First-principles data

InGaZnO4 in a low-density amorphous state at 5.24 g/cm³, O atom (bonded to 2 In, 1 Ga and 1 Zn at 1.88 to 2.29 Å), melt-quench model no. 2, without defects / HSE06 on r²SCAN geometries (remark: such values missed their lab check; a learned potential made the glass; the sign means little, as η is near 1) / oxygen-17 quadrupolar coupling C_Q -2.89 MHz